monoclinic Sn2SiGeS4Se4 (C2)
functional: GLLB-SC
electron effective mass: 0.35 m₀

LiAuI4 (P21/c)
functional: PBE+D3(BJ)
electron effective mass: 0.61 m₀

monoclinic indium monoselenide, 2D sheet, 2 layers thick
functional: LDA
electron effective mass: 0.31 m₀

monoclinic ordered In0.25Al0.75P (Cm)
functional: PBEsol
electron effective mass: 0.39 m₀

rhombohedral Na2NbSbO6 (R3)
functional: PBE
remark: doubtful
electron effective mass: 0.79 m₀

orthorhombic MoSSe (Imm2), 2D sheet, 2 layers thick
functional: SCAN
remark: doubtful
electron effective mass: 0.59 m₀

monoclinic SnSi11 (C2)
functional: mBJ
remark: doubtful
electron effective mass: 0.29 m₀

trigonal InGaSeTe (P3m1)
functional: r2SCAN
electron effective mass: 0.09 m₀

monoclinic niobium(V) oxide (Nb2O5) (P2_1/m)
functional: PBE+D3(BJ)
remark: doubtful
electron effective mass: 1.03 m₀
observed: Nb2O5 (phase not stated): electron mass = 3 m_e (density-of-states)

monoclinic ordered Sn0.5Si0.5O2 (C2)
functional: PBE+D3(BJ)
electron effective mass: 0.62 m₀

Be2Zn4TeS2Se3 (Cm)
functional: PBE
electron effective mass: 0.17 m₀

trigonal ordered InSe0.5S0.5 (P-3m1)
functional: PBE+D3(BJ)
electron effective mass: 0.10 m₀

monoclinic ZrSiGeO6 (P2)
functional: PBE
electron effective mass: 0.84 m₀

monoclinic GeSn2N4 (P2_1/m)
functional: r2SCAN
electron effective mass: 0.15 m₀

monoclinic YSc4Al2N7 (Cm)
functional: PBE
electron effective mass: 0.28 m₀

orthorhombic ordered WSe1.5Te0.5 (Pmn2_1), 2D sheet, 2 layers thick
functional: r2SCAN
remark: doubtful
electron effective mass: 0.51 m₀

tetragonal lead tetrafluoride (PbF4) (I4/mmm), 2D sheet, 2 layers thick
functional: PBE+D3
electron effective mass: 0.87 m₀

rhombohedral In2BiGaO6 (R3)
functional: PBE+D3(BJ)
electron effective mass: 0.59 m₀

vacancy-ordered double perovskite Cs2TeCl6 (Fm-3m)
functional: PBEsol
electron effective mass: 0.61 m₀

triclinic Al5In3Ga4As12 (P1)
functional: PBE
electron effective mass: 0.05 m₀

hexagonal Sb2Ge3O9 (P6_3/m), 2D sheet, 1 ML
functional: r²SCAN+D3(BJ)
electron effective mass: 5.47 m₀

monoclinic SnGeSi2O8 (C2)
functional: PBEsol
electron effective mass: 0.60 m₀

monoclinic AgNaTiO3 (C2/c)
functional: PBEsol
electron effective mass: 0.52 m₀

cubic MgZnAl4O8 (F-43m)
functional: r2SCAN
electron effective mass: 0.37 m₀

Mn3ZnF8 (P2/m)
functional: PBE
electron effective mass: 0.49 m₀

cubic CsRbKCrF6 (F-43m)
functional: PBEsol+U
remark: doubtful
electron effective mass: 2.78 m₀

rhombohedral LaYI6 (R3)
functional: LDA
electron effective mass: 1.27 m₀

triclinic CsKTl2O2 (P-1)
functional: r2SCAN
electron effective mass: 0.46 m₀

rhombohedral zinc metastannate (ZnSnO3) (R32)
functional: r²SCAN+D3(BJ)
electron effective mass: 0.22 m₀

In4Ga4Se5S3, 2D sheet
functional: PBE
electron effective mass: 0.20 m₀

W2Mo2Te3SSe4 (Pm)
functional: PBE+D3(BJ)
electron effective mass: 0.46 m₀

BaSrHf2O6 (Cmcm)
functional: rSCAN
electron effective mass: 0.53 m₀